Simulation summary

PBE+D3(BJ) gives an isolated sheet of P-AuBr (1 layer) a CBM depth below vacuum of 3.39 eV.
DFT-PBEsol predicts that the (11-20) surface of Al2NP (P3m1) (3.5 Å film) has a CBM depth below vacuum of 3.16 eV.
hybrid DFT (HSE06) predicts that a (001)-oriented surface of rocksalt GaN (Fm3̄m) (8.5 Å film) has a CBM depth below vacuum of 3.99 eV. Experiment gives GaN (P63mc) an electron affinity of 4.1 eV (n-type).
DFT-PBE predicts that a (101̄0)-oriented surface of greenockite (CdS) (7.3 Å film) has a CBM depth below vacuum of 4.37 eV. In the lab, CdS (P63mc) shows an electron affinity of 4.5 eV (approximate value).
DFT-PBEsol predicts that the (001) surface of KSbS2 (C2/c) (8.8 Å film) has a CBM depth below vacuum of 3.39 eV.
DFT-PBE gives a (101̄0)-cut slab of ClLi (about 14 Å thick, with Br for the outermost Cl) a CBM depth below vacuum of 1.99 eV.
hybrid DFT (HSE06) gives a (112̄0)-oriented surface of CuPt-type In₀.₅Al₀.₅P (6.1 Å film) a CBM depth below vacuum of 4.61 eV.
DFT-PBEsol predicts that a (110)-oriented surface of HLi (Fm3̄m) (7.0 Å film) has a CBM depth below vacuum of 1.37 eV.
DFT (r2SCAN) predicts that an isolated sheet of Se₂Zr has a CBM depth below vacuum of 5.15 eV.
hybrid DFT (HSE06) gives an isolated sheet of Cl₄MnNi a CBM depth below vacuum of 3.99 eV.
DFT-PBEsol predicts that the (010) surface of LiSbSe2 (Cm) (11.2 Å film) has a CBM depth below vacuum of 4.49 eV.
PBE0@PBE predicts that the (100) surface of MgZnF4 (Cmmm) (10.1 Å film) has a CBM depth below vacuum of 3.80 eV.
PBE+D3(BJ) predicts that an isolated sheet of BiSbSeTe₂ (R3m) (1 layer) (remark: doubtful) has a CBM depth below vacuum of 4.17 eV.
revPBE predicts that a (110)-oriented surface of ordered HgS₀.₅Se₀.₅ (Pmc2₁) (11.0 Å film) has a CBM depth below vacuum of 4.74 eV.
vdW-DF-C09 gives an isolated sheet of alpha-BrNTi (Pmmn) (2 layers) a CBM depth below vacuum of 5.53 eV.
AM05 gives a sheet of WMoO4 a CBM depth below vacuum of 5.23 eV.
r²SCAN+D3(BJ) predicts that a sheet of 1T-HfS2 (P-3m1) (1 layer) has a CBM depth below vacuum of 5.04 eV.
DFT-PBEsol predicts that a (010)-oriented surface of orthorhombic Br₃CsPb (9.1 Å film) has a CBM depth below vacuum of 2.74 eV.
LAK predicts that the (110) surface of zinc-blende GaP (F-43m) (11.7 Å film) has a CBM depth below vacuum of 3.99 eV. As measured, the (110) surface of GaP (F-43m) has an electron affinity of 3.45 eV (single crystal, (110) face, cleaved surface, approximate preliminary value, photoemission).
DFT-PBEsol predicts that a (001)-oriented surface of Ag₂CO₃ (P2₁/m) (4.9 Å film) has a CBM depth below vacuum of 4.30 eV.
PBE+D3(BJ) gives a sheet of BiSbTe3 (C2/m) (1 layer) a CBM depth below vacuum of 4.21 eV.
HSE06@PBE predicts that a (110)-oriented surface of orthorhombic tridymite (O₂Si) (C222₁) (4.4 Å film) has a CBM depth below vacuum of 2.50 eV. In the lab, O2Si (phase not stated) shows an electron affinity of 0.9 eV.
DFT-PBEsol gives the (11-20) surface of TlYS2 (R-3m) (5.9 Å film) a CBM depth below vacuum of 3.38 eV.
DFT-PBEsol gives the (100) surface of Ga3PAs2 (Imm2) (4.0 Å film) a CBM depth below vacuum of 3.74 eV.
DFT (LDA) gives a sheet of BiSbS3 (Cm) (1 layer) (remark: doubtful) a CBM depth below vacuum of 5.10 eV.
hybrid DFT (HSE06) gives a sheet of ZrPtSe2Te2 (remark: doubtful) a CBM depth below vacuum of 4.39 eV.
PBE+D3(BJ) gives an isolated sheet of Hf₂S₆Ti (C2/m) (1 layer) a CBM depth below vacuum of 5.56 eV.
HSE06@PBE predicts that a (101̄0)-oriented surface of BaBiNa (P6̄2m) (7.4 Å film) has a CBM depth below vacuum of 2.42 eV.
DFT (LDA) predicts that a (110)-oriented surface of Al₂N₃Y (Cmc2₁) (5.0 Å film) has a CBM depth below vacuum of 1.99 eV.
DFT (r2SCAN) predicts that a (001)-oriented surface of tetragonal scheelite BiO₄V (5.8 Å film) has a CBM depth below vacuum of 4.60 eV.
DFT-PBEsol gives a (100)-oriented surface of GeSi₃Sn₂ (Imm2) (6.1 Å film, hydrogen-capped) a CBM depth below vacuum of 3.59 eV.
r²SCAN+D3(BJ) predicts that an isolated sheet of MoSSe (Cm) (1 layer) (remark: doubtful) has a CBM depth below vacuum of 3.96 eV.